Simulation summary

crystal; system; method; closest Ni-Al approach [Å]; closest Ni-Ru approach [Å]; q_Bader(Ni solute) [e]; normal expansion relative to the clean grain boundary [Å]
substitutional Ni on the Al site at the Σ5(310)[001] symmetric tilt grain boundary of CsCl-type RuAl; 1.18 solute atoms/nm²; r2SCAN meta-GGA; 2.35; 2.57; -0.39; -0.04